Simulation summary

Task: estimate the r2SCAN+rVV10 result for a free-standing (110) film of 8 cation layers cut from monoclinic (P21/c) HfO2 (with 5 H2O taken up on each face per 38 Å² cell) (remark: not checked against measurements; some molecules are loosely bound and turn easily; sensitive to the arrangement of H; the k-mesh can miss a band edge).
Answer: mean electron affinity χ of the two faces, referenced to the bulk conduction band minimum 2.14 eV

Task: estimate the r2SCAN+rVV10 result for one Ru atom on free-standing monolayer 1H-WSe2 with one W vacancy (at the transition state for passing through) (remark: the saddle is unconfirmed).
Answer: height relative to the layer mid-plane (negative below) 2.24 Å, Bader charge of Ru 0.36 e, Hirshfeld-partitioned spin magnetization on Ru 1.26 μ_B, M_tot 2 μ_B, shortest ruthenium–selenium distance 2.29 Å and sheet distortion energy (E_dist) 0.72 eV

Q: What does HSE06 on r2SCAN geometries give for interstitial Sn in amorphous SiO2 (mean over the most stable site of each cell) (remark: not checked against measurements; a learned potential made the glass)?
A: The trap level E_t − E_v (2+/+) is 3.29 eV and the trap level E_t − E_v (+/0) is 4.41 eV.

Task: estimate the r2SCAN-D4/SMD//B3LYP-D4 with no outer waters result for the aqueous conversion of C8H5O4⁻ (singlet, protonated at carboxyl O) to C8H5O4⁻ (singlet, closed by a hydrogen bond from an acidic OH to another of its oxygens, protonated at carboxyl O) (ligand, in any protonation state: phthalate) (remark: not checked against measurements).
Answer: Gibbs energy change under standard-state conditions at 25 °C -28.1 kJ mol⁻¹

Task: estimate the DD-PBE0 on HSE06 geometries result for Al on La's site in hexagonal La2O3 (space group P-3m1) (charge +1, spin 1/2, about Cs symmetry, nucleus: La with 7 O at 2.34 to 2.80 Å, 2.8 Å from the atom with the most spin, mean of 2 alike).
Answer: site spin magnetisation (Voronoi-cell integration) -0.005 electrons

Q: What does r2SCAN-D4//ωB97X-D3(BJ) give for gaseous Co(MeCp) (name: (methylcyclopentadienyl)cobalt) (remark: not checked against measurements)?
A: The EA (vertical) is 0.96 eV, the adiabatic electron affinity E_ea is 0.98 eV and the vertical detachment energy of the anion is 1.09 eV.

Q: What does scalar-relativistic r2SCAN give for the isolated neutral Mn–Ta diatomic system (lowest-energy electronic state found)?
A: The ΔE from the lowest to the next-lowest electronic configuration found at R = 0.8 Å is 0.71 eV, the ΔE from the lowest to the next-lowest electronic configuration found at R = 0.9 Å is 0.92 eV, the ΔE from the lowest to the next-lowest electronic configuration found at R = 1 Å is 0.91 eV, the ΔE from the lowest to the next-lowest electronic configuration found at R = 1.1 Å is 0.83 eV, the ΔE from the lowest to the next-lowest electronic configuration found at R = 1.2 Å is 0.79 eV and the ΔE from the lowest to the next-lowest electronic configuration found at R = 1.3 Å is 0.83 eV.

Q: What does TASK give for H_i near the interface of Al0.25Ga0.75N grown pseudomorphically on GaN(0001) (5.2 Å into the Al0.25Ga0.75N from interface 2, the N face, (000-1), of GaN against Al0.25Ga0.75N, bonded to 1 Ga + 1 N at charge +1, bonded to 3 Ga at charge -1) (remark: one site in one model; one charge is only metastable; the same calculation in HSE06 missed its lab check)?
A: The Fermi level position above the GaN VBM where the stable charge state changes between +1 and 0 is 3.29 eV.

Task: estimate the r2SCAN result for polar orthorhombic (Pca21) ZrO2 with Ti on 6.25% of the cation sites ((111) film at -3% biaxial strain, one quasi-random Zr30Ti2O64 cell, uniform polarization reversal with oxygen crossing the cation planes, through Pbcm) (remark: not checked against measurements).
Answer: polarization switching barrier 99.6 meV per formula unit, ΔE between final and initial polarization states, E_final − E_initial, with dopants kept on their original sites -7.6 meV per formula unit and ½ΔP on switching, c-axis component 67.1 μC cm⁻²

Task: estimate the r2SCAN+rVV10 result for one CO molecule in porous carbon-doped oxide (SiCOH) with a methyl-to-silicon ratio of 2:3 (Si27C18O45H54 supercell) (remark: not checked against measurements; the glass is a bond-switching model; in some cells what the saddle joins is unconfirmed, or a lower path may be missing, or the top is approximate, as no saddle converged, or the gas only turns or shifts at the saddle).
Answer: median permeation activation energy E_P (5 cells, maximum along the most favorable pathway through the glass, measured from the free gas) -0.13 eV, gas permeation activation barrier with zero-point vibrational energy (free gas to the highest point on the easiest path through the amorphous matrix, median for 5 cells) -0.12 eV, median percolation barrier for diffusion through 5 glass cells, each measured from its deepest site 0.11 eV and E_top − E_site for diffusion, ZPE included (highest point of the easiest path through the glass above the lowest-energy site, 5-cell median) 0.10 eV

Q: What does PBE0-D3(BJ)//ωB97X-D3(BJ) give for the electron-impact fragmentation of Co(CO)4 gas into the anion Co(CO)3⁻ and the cation CO⁺ (remark: not checked against measurements; the double hybrid and the other functionals disagree)?
A: The 0 K thermochemical threshold energy is 13.71 eV.

Task: estimate the ωB97M(2)//PBE0-D3(BJ) result for the gas-phase reaction P(NEt2)3 → P(NHEt)(NEt2)2 + C2H4 (remark: not checked against measurements).
Answer: ΔrH(298 K) 77.3 kJ mol⁻¹